Computed values

PBEsol predicts that Ta₃W₂Al₆ in Cmmm has an electronic density of states near the Fermi level (within about 0.4 eV) of 0.487 states/eV per atom. PBEsol gives La2PdAl2 in C2/m an electronic density of states near the Fermi level (within about 0.4 eV) of 0.766 states/eV per atom. r²SCAN predicts that RuNiCuAl₃ in P3m1 has an electronic density of states near the Fermi level (within about 0.4 eV) of 0.432 states/eV per atom. HSE06+D3(BJ) predicts that TaNb₅C₃Se₆ in Cm has an electronic density of states near the Fermi level (within about 0.4 eV) of 0.186 states/eV per atom and a Nb₂CSe₂–Ta₂CSe₂ mixing energy (R3̄m endmembers as reference) of -1.909 meV per atom. PBEsol predicts that P substituting for B (site 1 of 2) in Ta₂CrB₆ in P6/mmm (1-in-24 replacement) has an electronic density of states near the Fermi level (within about 0.4 eV) of 0.411 states/eV per atom, a spin polarization near E_F of 22.13 %, a cell spin magnetic moment of 7.107 μB and a largest single-site spin moment (m_max) of 1.693 μB. HSE06 predicts that Te substituting for Sb (site 2 of 4) in In3Ga2PSb4 in R3m (1 in 16) has an electronic density of states near the Fermi level (within about 0.4 eV) of 0.081 states/eV per atom. r²SCAN+SOC predicts that Mo substituting for W (next to 8 Nb) in ordered Ta₀.₂₅Nb₀.₇₅W in Pmmm (25% Mo doping) has an electronic density of states near the Fermi level (within about 0.4 eV) of 0.711 states/eV per atom. r²SCAN+SOC gives P substituting for Ge (next to 2 Ge and 2 Si) in Sn₂SiGe₃ in Pmm2 (1-in-12 replacement) an electronic density of states near the Fermi level (within about 0.4 eV) of 0.177 states/eV per atom. r²SCAN+SOC predicts that Zn substituting for Al (next to 6 Al, 2 Cu and 4 W) in W₂RuCuAl₄ in Pmm2 (1-in-16 replacement) (remark: doubtful: the cells may differ in a second way, such as a distortion that only some of them made, so their differences needn't come from the stated change) has an electronic density of states near the Fermi level (within about 0.4 eV) of 0.489 states/eV per atom. PBEsol predicts that Ag₂Cu₅Al₅ in P3m1 has an electronic density of states near the Fermi level (within about 0.4 eV) of 0.314 states/eV per atom. PBEsol predicts that Ti₆C₂N in P4₂/mnm has an electronic density of states near the Fermi level (within about 0.4 eV) of 0.609 states/eV per atom. r²SCAN+rVV10 gives Sb substituting for Sn in ScFe2SnO6 in R3 (1 in 4) an electronic density of states near the Fermi level (within about 0.4 eV) of 0.337 states/eV per atom, a spin polarization near E_F of -7.24 %, a cell spin magnetic moment of 0.108 μB and a largest single-site spin moment (m_max) of 3.889 μB.